Computed values

* AlFeMn (P6<sub>3</sub>/mmc): r²SCAN+rVV10 width of the photon-energy range with indefinite permittivity 0.00 eV, CIELAB chroma C*<sub>ab</sub> 3, CIELAB L* 77, a* 0.00, b* component in CIE L*a*b* color space 3, minimum plasma frequency over polarization directions 4.62 eV
* Co2TaAl (Fm-3m): r²SCAN width of the photon-energy range with indefinite permittivity 0.00 eV, CIELAB chroma C*<sub>ab</sub> 6, CIELAB L* 76, a* -5, b* component in CIE L*a*b* color space -3, minimum plasma frequency over polarization directions 3.25 eV
* ScMgMo (P4/nmm): r²SCAN width of the photon-energy range with indefinite permittivity 0.00 eV, CIELAB chroma C*<sub>ab</sub> 1, CIELAB L* 81, a* -1, b* component in CIE L*a*b* color space 1, minimum plasma frequency over polarization directions 2.75 eV
* CoFe<sub>2</sub>B<sub>2</sub> (Cmmm): r²SCAN width of the photon-energy range with indefinite permittivity 0.00 eV, CIELAB chroma C*<sub>ab</sub> 1, CIELAB L* 74, a* -1, b* component in CIE L*a*b* color space 1, minimum plasma frequency over polarization directions 4.65 eV
* Pt<sub>5</sub>Ba<sub>8</sub> (Amm2): r²SCAN width of the photon-energy range with indefinite permittivity 0.00 eV, CIELAB chroma C*<sub>ab</sub> 12, CIELAB L* 59, a* 11, b* component in CIE L*a*b* color space -3, minimum plasma frequency over polarization directions 1.57 eV
* BiSb<sub>2</sub>Te<sub>3</sub> (P-3m1): r²SCAN+D4 width of the photon-energy range with indefinite permittivity 0.00 eV, CIELAB chroma C*<sub>ab</sub> 3, CIELAB L* 87, a* 0.00, b* component in CIE L*a*b* color space -3, α<sub>sol</sub> (flat surface) 35 %
* LuPd3 (Pm-3m): r²SCAN width of the photon-energy range with indefinite permittivity 0.00 eV, CIELAB chroma C*<sub>ab</sub> 10, CIELAB L* 74, a* -3, b* component in CIE L*a*b* color space -9, minimum plasma frequency over polarization directions 4.95 eV
* AlMnCu<sub>2</sub> Heusler alloy: r²SCAN width of the photon-energy range with indefinite permittivity 0.00 eV, CIELAB chroma C*<sub>ab</sub> 30, CIELAB L* 75, a* 16, b* component in CIE L*a*b* color space 25, minimum plasma frequency over polarization directions 7.26 eV